First-principles data

Q: What does B3LYP-D4/C-PCM with no outer waters give for [Bi(C$_3$H$_4$N$_2$)(OH)(H$_2$O)$_4$]²⁺ in aqueous solution (pentagonal pyramidal, singlet, ligand bound by 1 ring N, protonated at ring N; ligand, in any protonation state: pyrazole)?
A: The O-H bond distance (most positive H) is 0.972 Å, the zero-point energy (ZPE) is 478.4 kJ/mol and the co-ordination number of the bismuth centre is 6.

Q: What does B3LYP-D4/C-PCM with no outer waters give for [Cu(NH$_3$)$_4$(H$_2$O)$_2$]²⁺ in aqueous solution (oct., spin mult. 2)?
A: The O-H bond distance (most positive H) is 0.970 Å, the zero-point energy (ZPE) is 524.1 kJ/mol and the co-ordination number of the copper centre is 6.